Computed values

With a mean-field microkinetic model on rev-vdW-DF2 (worse than guessing on published processes), we obtain for thermal ALD of NiSi2 on Si-terminated NiSi2(111) from Ni(dmap)2, then SiH4 (doses: 10 Pa for 2 s then 100 Pa for 10 s, with 5 s purges, dmap: 1-dimethylamino-2-propoxide) (remark: this model missed its lab check; growth from the precursor alone may be false; the model has no sink for the precursor's carbon, so any that stays limits growth; saturation is unsure, as dense layers rebuild the surface; no growth of NiSi2, with solid SiO2 favoured; that may be false, as this functional puts deposition too far uphill) a net growth per cycle of nickel at a deposition temperature of 100 °C of 0.00 atoms/nm², a net growth per cycle of silicon at a deposition temperature of 100 °C of 0.00 atoms/nm², a net growth per cycle of nickel at a deposition temperature of 300 °C of 0.00 atoms/nm², a net growth per cycle of silicon at a deposition temperature of 300 °C of 0.00 atoms/nm², a net growth per cycle of nickel at a deposition temperature of 400 °C of 0.00 atoms/nm² and a net growth per cycle of silicon at a deposition temperature of 400 °C of 0.00 atoms/nm².

Calculations on thermal ALD of Ni2Si on Ni-terminated δ-Ni2Si(100) (axes b < a < c) from Ni(iPr-amd)2, then SiH4, then H2 (doses: 10 Pa for 2 s then 100 Pa for 10 s then 100 Pa for 10 s, with 5 s purges, iPr-amd: N,N'-diisopropylacetamidinate) with a mean-field microkinetic model on r²SCAN+rVV10//rev-vdW-DF2 (worse than guessing on published processes) (remark: this model missed its lab check; growth from the precursor alone may be false; the model has no sink for the precursor's carbon, so any that stays limits growth; saturation is unsure, as dense layers rebuild the surface; self-limited growth, off the film's composition, with solid Si3N4 favoured) yield a net growth per cycle of nickel at a deposition temperature of 200 °C of 0.15 atoms/nm² and a net growth per cycle of silicon at a deposition temperature of 200 °C of 0.31 atoms/nm².

Calculations on thermal-mode ALD of NiSi, step 1 Ni(CH<sub>2</sub>CHCH<sub>2</sub>)<sub>2</sub>, step 2 SiCl<sub>4</sub>, step 3 H<sub>2</sub>, on the NiSi(111) growth surface with both Ni and Si in the terminating layer (doses: 10 Pa for 2 s then 100 Pa for 10 s then 100 Pa for 10 s, with 5 s purges) with a mean-field microkinetic model on r²SCAN+rVV10//rev-vdW-DF2 (worse than guessing on published processes) (remark: this model missed its lab check; growth from the precursor alone may be false; the model has no sink for the precursor's carbon, so any that stays limits growth; self-limited growth, off the film's composition, with solid C favoured; not yet steady) yield a net growth per cycle of nickel at a deposition temperature of 300 °C of 0.42 atoms/nm² and a net growth per cycle of silicon at a deposition temperature of 300 °C of 0.00 atoms/nm².